| Crystal | Space group | System | Method | Remark | Result |
|---|---|---|---|---|---|
| MoRh2Al (110) | P4/mmm | 4.0 Å slab | HSE | - | density of states within about 0.2 eV of the Fermi level 0.825 states/eV per atom |
| CaZnGe (10-10) | P-62m | 11.9 Å slab | HSE | - | density of states within about 0.2 eV of the Fermi level 0.156 states/eV per atom |
| Y3CuAl5 | P-62m | - | GGA-PBEsol | - | density of states within about 0.2 eV of the Fermi level 0.418 states/eV per atom; shear modulus (Hill average) 57.11 GPa; Young's modulus (Hill average) 139.6 GPa; elastic constant C11 142.4 GPa; elastic constant C12 51.40 GPa; elastic constant C13 57.66 GPa |
| Ta2PtPd4 (001) | C2/m | 12.6 Å slab | PBEsol+SOC | - | density of states within about 0.2 eV of the Fermi level 0.560 states/eV per atom |
| AuNiSb (110) | F-43m | 8.5 Å slab | LDA | - | density of states within about 0.2 eV of the Fermi level 0.582 states/eV per atom |
| LaYAgZn | F-43m | - | HSEsol | - | density of states within about 0.2 eV of the Fermi level 0.644 states/eV per atom; mean Fermi velocity 4.602 10⁵ m/s |
| TaMoSi (10-10) | P-62m | 11.9 Å slab | r²SCAN | - | density of states within about 0.2 eV of the Fermi level 0.509 states/eV per atom |
| Rh3Pt (0001) | P6_3/mmc | 6.6 Å slab | GGA-PBEsol | - | density of states within about 0.2 eV of the Fermi level 1.840 states/eV per atom |
| LaAuZn2 (001) | Cmcm | 13.5 Å slab | GGA-PBEsol | - | density of states within about 0.2 eV of the Fermi level 0.691 states/eV per atom |
| Sb3Te2 | R-3m | - | GGA-PBEsol | - | density of states within about 0.2 eV of the Fermi level 0.604 states/eV per atom; elastic constant C11 61.37 GPa; elastic constant C12 40.78 GPa; elastic constant C13 40.76 GPa; elastic constant C33 60.66 GPa; elastic constant C44 -6.99 GPa |
| La3InGe (110) | Fmmm | 11.6 Å slab | GGA-PBEsol | - | density of states within about 0.2 eV of the Fermi level 0.989 states/eV per atom |
| Hf4IrAu (110) | P4/mmm | 4.6 Å slab | LDA | - | density of states within about 0.2 eV of the Fermi level 1.102 states/eV per atom |
| Ba2NiP | R3m | - | GGA-PBEsol | - | density of states within about 0.2 eV of the Fermi level 0.662 states/eV per atom; mean Fermi velocity 3.526 10⁵ m/s |
| WIr8 (001) | I4/mmm | 3.8 Å slab | HSE | doubtful | density of states within about 0.2 eV of the Fermi level 1.202 states/eV per atom |
| MoCoNi2 (100) | I4/mmm | 3.5 Å slab | r²SCAN | - | density of states within about 0.2 eV of the Fermi level 1.379 states/eV per atom |
| Ru6Pt | C2/m | - | HSE | - | density of states within about 0.2 eV of the Fermi level 0.747 states/eV per atom |
| HfCoNiGa (110) | F-43m | 4.2 Å slab | HSE | doubtful | density of states within about 0.2 eV of the Fermi level 0.556 states/eV per atom |
| LaRuIrP2 (100) | P4/nmm | 4.2 Å slab | r2SCAN+SOC | doubtful | density of states within about 0.2 eV of the Fermi level 0.638 states/eV per atom |
| BaZnGa (11-20) | P6_3/mmc | 8.7 Å slab | HSE | - | density of states within about 0.2 eV of the Fermi level 0.806 states/eV per atom |
| NiAl2 | - | slab cut parallel to the (100) plane, approximately 8 Å in thickness, {100}-oriented in the parent tetragonal frame, silicon in place of the outermost aluminum | GGA-PBEsol | doubtful | density of states within about 0.2 eV of the Fermi level 0.347 states/eV per atom |
| Ca3ZnAl3Ge2 | P-62m | - | r²SCAN | - | density of states within about 0.2 eV of the Fermi level 0.307 states/eV per atom |
| IrZn8 (100) | I4/mmm | 4.1 Å slab | GGA-PBEsol | - | density of states within about 0.2 eV of the Fermi level 0.362 states/eV per atom |
| AuHf (001) | P4/nmm | 6.3 Å slab | LDA | - | density of states within about 0.2 eV of the Fermi level 2.044 states/eV per atom |
| Ag2Cu7Al3 (010) | Imm2 | 16.6 Å slab | LDA | - | density of states within about 0.2 eV of the Fermi level 0.283 states/eV per atom |